Simulation summary

compound  method  crystal density [g cm⁻³]  avg. NN distance r<sub>NN</sub> [Å]  lattice constant a [Å]  lattice parameter c [Å]  minimum pair distance r<sub>min</sub> around Hf sites [Å]  observed
WC-type hafnium mononitride  DFT (PBEsol)  13.58  2.285  3.068  2.888  2.285  HfN (Fm-3m): density = 13.8 g/cm³